Simulation summary

r2SCAN+rVV10//rev-vdW-DF2 run on the reaction N(CH3)2* + NH3* → HN(CH3)2* + NH2* on Mo/N-terminated β-Mo2N(001) (remark: not checked against measurements; the program warned about an electronic state) finished: reaction energy for separately adsorbed reactants and products = -0.19 eV
HSE06 run on zinc blende SiGe, Pd_Si, ordered alloy, total magnetic moment 1 μB for q = -1 and 0 μB for q = -2 (remark: the spin is unsure; such barriers missed their lab check, and real ones can be far lower) finished: classical electron capture barrier at charge -1 from the configuration coordinate diagram = 0.02 eV, nonradiative electron capture barrier in the Marcus approximation, charge state -1 before capture = 0.02 eV, Marcus-theory energy barrier to hole capture, initial charge -2 = 1.48 eV
ωB97M(2)//PBE0-D3(BJ) run on gas-phase reaction Be(OMe)2 → BeH(OMe) + HCHO (remark: not checked against measurements) finished: HTS − H_reactants at 298 K, single step = 217.3 kJ mol⁻¹
scalar-relativistic MP2 run on an isolated pair of neutral He and Pt atoms, lowest electronic state found, relative to the separate atoms (remark: not checked against measurements) finished: interatomic potential at 0.35 Å = 699.7 eV, interatomic potential at 0.4 Å = 491.8 eV, interatomic potential at 0.45 Å = 351.5 eV, interatomic potential at 0.5 Å = 254.9 eV
LDA run on rock salt Al0.67Sc0.33N with Ca on 4.17% of the cation sites and Si on 4.17% of the cation sites, stress-free, one quasi-random Al28Sc16Si2Ca2N48 cell (remark: not checked against measurements) finished: lattice constant a = 4.206 Å
r2SCAN + harmonic transition-state theory run on cubic hafnium monocarbide in Fm3̄m, No. 225, hydrogen hopping between interstitial positions, over-barrier hopping only (remark: not checked against measurements; most of the impurity would be trapped at vacancies, so a measured diffusivity would be lower) finished: diffusivity of deuterium relative to protium at 100 °C = 0.24, diffusivity of deuterium relative to protium at 400 °C = 0.45, diffusivity of deuterium relative to protium at 800 °C = 0.58
transition-state theory on optB88-vdW//r2SCAN+rVV10 run on hydroxylated m-ZrO₂(1̄11) slab carrying 4.5 bridging OH per nm², reaction O-[C5H13O2Si]* + MoO2Cl2 → O-MoO2Cl* + [C5H13O2Si]Cl* at a full inhibitor layer of trimethoxy(propyl)silane (bound by Si(nPr)(OMe)3 + H* → SiC5H13O2* + CH4O; 2.3 per nm²), less one molecule per cell,, 10 Pa gas pressure, 1.33 nm² cell (remark: not checked against measurements; the product can fall back, so it assumes a further step that takes 1 s; with estimated vibrations) finished: log10 of the net rate per site in s⁻¹ at 250 °C, ignoring competing reactions = -9.3, log10 of the net rate per site in s⁻¹ at 400 °C, ignoring competing reactions = -7.3, log10 of the net rate per site in s⁻¹ at 550 °C, ignoring competing reactions = -6.7
rev-vdW-DF2 run on dissociation of adsorbed Ru(CH₂CHCH₂) into Ru* and CH₂CHCH₂* on Ru(0001) (remark: this method missed its lab check) finished: forward activation barrier from the adsorbed reactant = 0.41 eV
r2SCAN+rVV10//rev-vdW-DF2 run on reaction MoOF4(g) + 5/2 SiH(CH3)3(g) → Mo(s) + 2 SiF(CH3)3(g) + 1/2 SiF4(g) + CO(g) + 5/2 H2(g) + 1/2 CH4(g) (remark: this method missed its lab check, putting depositions too far uphill) finished: ΔEel for the reaction = -1.76 eV, Gibbs free energy change at 200 °C for gaseous reactants and products each at 1 bar = -3.76 eV, Gibbs free energy change at 300 °C for gaseous reactants and products each at 1 bar = -4.11 eV, Gibbs free energy change at 400 °C for gaseous reactants and products each at 1 bar = -4.46 eV
r2SCAN+rVV10 run on Y-doped wurtzite Al₀.₆₇Sc₀.₃₃N with Y on 12.5% of cation sites, zero stress, one Al₂₆Sc₁₆Y₆N₄₈ special quasirandom structure (SQS) finished: volume per cation = 24.56 Å3, c/a lattice parameter ratio = 1.485, ū (cell-averaged internal parameter) = 0.4056
scalar-relativistic r2SCAN run on isolated neutral Be–Sc diatomic system, lowest-energy state found, zero impact parameter, as a function of c.m. collision energy (remark: not checked against measurements) finished: distance of closest approach at 1000 eV = 0.2814 Å, distance of closest approach at 3000 eV = 0.1594 Å
r2SCAN run on Mn at the coincidence interface of Mo(110) with Ta-terminated WC-type TaN(0001), one solute atom per 1.05 nm², matched at 15:14 surface cells, rotated by 0.4°, TaN strained by 1.4% and -0.7% (remark: not checked against measurements; an idealized interface, with no sites tried inside the TaN; the host has moments that may be an artifact) finished: ΔE_seg (free surface) for a solute moving from a bulk Mo substitutional site onto the Mo fracture surface, negative if bound = -0.65 eV
HSE06 ΔSCF on r2SCAN+rVV10 geometries run on gaseous trimethoxyphosphine (P(OMe)3), P atom (bonded to 3 O), gas phase, single molecule finished: P 2p3/2 ionization potential (IP, relative to vacuum, aligned to one experimental line) = 138.35 eV, P 2p3/2 CLS relative to P coordinated to 3 H in an isolated PH₃ molecule = 1.31 eV
HSE06 ΔSCF on r2SCAN+rVV10 geometries run on amorphous SiO₂ bearing 4.1 fluorine atoms per square nanometer, surface F atom (bonded to Si; 0.2 Å below the surface's top heavy atom; one of 6 alike) (remark: its lab check passed, but had no case like this; one small patch, and a learned potential made the glass; the surface is metastable, as it has a lower form) finished: F 1s ionization potential (IP, relative to vacuum, aligned to one experimental line) = 693.18 eV
HSE06-D3(BJ)//r2SCAN+rVV10 run on amorphous HfO₂ with 6.7×10¹⁴ OH/cm², reaction OH* + benzotriazole → C6H4N3* + H2O, lateral cell area: 1.19 nm² (remark: not checked against measurements; one patch of a glass that a learned potential made) finished: energy of the separated products relative to the separated reactants, with surface annealing = -0.28 eV
r2SCAN+rVV10 run on rutile-phase TiO₂ containing 2 In and 1 W in place of Ti atoms per 8 formula units, lowest-energy ordering found, stress-free Imm2 structure (remark: not checked against measurements) finished: effective coordination number of W = 4.8, largest deviation of W from its ideal lattice site = 0.27 Å, average In–ligand bond length = 2.129 Å, smallest nearest-neighbor distance around In = 2.115 Å, effective coordination number of In = 6, largest deviation of In from its ideal lattice site = 0.11 Å
PBEsol run on Si(100)-(2×1), with one H on each dimer atom, band of the rock of CH3 bonded to Si (the highest in wavenumber of 3 such; 3 modes per cell) at the reacting site after the step Si-H* + SiMe3Cl → Si-SiMe3* + HCl, 1.2 nm² cell (remark: not checked against measurements; the product may have lower forms) finished: per-cell infrared absorption intensity for light polarized normal to the surface = 77 km/mol
transition-state theory on r2SCAN+rVV10 run on pristine TiN(100), MoO2Cl2 adsorbed on a full inhibitor layer of acetic acid (bound by AcOH → C2H3O2* + ½ H2; 5.6 per nm²), lateral cell area: 1.78 nm² (remark: not checked against measurements; the adsorbed precursor is ionized, so this holds only at about one per cell; with estimated vibrations) finished: Arrhenius activation energy Ea,des for desorption of the intact molecule, T = 400 °C = 0.66 eV, log10 of the prefactor of molecular desorption in s⁻¹ at 400 °C = 16.4, base-10 logarithm of the rate constant for desorption of the intact molecule in s⁻¹ at 250 °C = 10.0, base-10 logarithm of the rate constant for desorption of the intact molecule in s⁻¹ at 400 °C = 11.5, base-10 logarithm of the rate constant for desorption of the intact molecule in s⁻¹ at 550 °C = 12.4
r2SCAN+rVV10 run on Ge(001)-(2×1) with all other surface sites capped by H, reaction GaCl3(g) → GaCl2* + Cl* (dissociative adsorption) at the two atoms of one dimer (bare Ge and bare Ge), 2.56 nm² slab cell (remark: not checked against measurements) finished: E_rxn at the most stable site found (product vs. separated reactants) = -2.10 eV
rev-vdW-DF2//PBE0-D3(BJ) run on gas-phase reaction CHF3 → CF3 + H (remark: not checked against measurements) finished: ΔrH(298 K) = 433.4 kJ mol⁻¹
ωB97M-V//ωB97X-D3(BJ) run on gaseous TaCl4(NC4H8), name: tetrachloro(pyrrolidino)tantalum finished: E(cation, optimized) − E(cation, neutral geometry) = -1.12 eV, negative-ion energy change on relaxing from the neutral's geometry = -0.34 eV
HSE06-D3//r2SCAN+rVV10 run on B₂H₆(ads) on surface-fluorinated α-phase Al₂O₃(0001) with 15.3 bridging F per 100 Å², 0.73 intact molecules per nm² (remark: not checked against measurements) finished: adsorption energy E_ads (negative = exothermic) = -0.26 eV
r2SCAN+rVV10 run on Zr_S in free-standing monolayer 1T-ZrS₂ (remark: such values missed their lab check) finished: trap level Et − Ev (+2/+1) = 0.77 eV, trap depth Ec − Et (+2/+1) = 0.76 eV, CTL (+2/+1) w.r.t. vacuum = -6.03 eV, trap level Et − Ev (-1/-2) = 2.05 eV, trap depth Ec − Et (-1/-2) = -0.52 eV, CTL (-1/-2) w.r.t. vacuum = -4.75 eV
r2SCAN-D4/SMD//B3LYP-D4 run on HF-mediated Si–O bond hydrolysis in Si(OSiH₃)₂(OH)–OSiH₃ (SiO₂ cluster model) in water, 3 additional explicit water molecules, 1 M etchant, associative mechanism (remark: this method missed its lab check; the change with temperature is unreliable) finished: log10 of the Eyring rate constant per bond (s⁻¹) at 80 °C and 1 M etchant = -0.2